Simulation summary

[r2SCAN+rVV10] Si(001)-2x1:H, reaction GeH2(g) + H* → GeH3* (insertion in a surface bond) at a surface Ge atom next to Si, 2.36 nm² supercell (remark: not checked against measurements): pre-reaction adsorption energy, negative when bound = -1.07 eV, E(product) − E(separated reactants) = -2.39 eV
[PBE0-D3(BJ)//ωB97X-D3(BJ)] gaseous Fe(acac)2⁻, quartet, anion of: bis(acetylacetonato)iron (remark: the doublet is spin-contaminated, so the true gap may differ much): electronic energy of the S = 1/2 state relative to the S = 3/2 state = 0.49 eV
[DFT (LDA)] Ti-substituted BaTiO3 perovskite (1 Ti replacing Ba, 1 Ba vacancy, 8-f.u. cell), minimum-energy configuration among those examined, at zero applied stress (remark: not checked against measurements): energy relative to 0.75 perovskite BaTiO3 + 0.375 rutile TiO2 = 388.3 meV per formula unit
[LDA on r2SCAN+rVV10 geometries] short-circuited Zr(0001)/wurtzite Al0.75Sc0.25N(0001)/Zr(0001) capacitor, 8-cation-layer film, minority cations ordered in zigzag chains, hcp-Zr electrodes strained to the film lattice, monodomain (remark: the same calculation in HSE06 missed its lab check; an interface reacted): n-type Schottky barrier with polarisation pointing away from the interface = 0.60 eV, n-type Schottky barrier with polarisation pointing towards the interface = 1.40 eV, hole Schottky barrier height with polarization pointing away from the interface = 3.03 eV, hole barrier Φ_h at the interface with positive bound polarization charge = 2.22 eV